With r2SCAN, we obtain for fluorine interstitial migration in hexagonal B2Zr [P6/mmm, No. 191] (F adjacent to 2 B at the highest saddle for diffusion parallel to the (001) plane) (remark: rough, from a coarse k-mesh) a relaxation volume of 13.7 Å³.

With HSE06 ΔSCF on r2SCAN geometries, we obtain for a defect pair of an oxygen monovacancy and hydrogen at an interstitial site (V_O–H_i) in wurtzite BeO (charge +1, atom: Be with 3 O at 1.58 Å, 1.9 Å from the defect) (remark: such values missed their lab check, which had only other elements; the H fills the vacancy) a Be 1s core-level binding energy shift from the defect-free crystal of 1.13 eV.

Calculations on Ir(hfac)(CO)2 adsorbed on Ir(111) precovered with 6.2 CH3 per nm² (1.61 nm² cell, hfac: hexafluoroacetylacetonate) with rev-vdW-DF2 yield a longest C–F bond in the adsorbed species of 1.36 Å.

Calculations on a single interstitial Ba atom in a-Si2N2O (charge q = 0, average of all cells) with r2SCAN+rVV10 on r2SCAN geometries (remark: not checked against measurements; a learned potential made the glass; the guest binds to a flaw of the glass in some cells; a lower path may be missing) yield an Em (10 Å, from lowest-energy site) of 5.84 eV.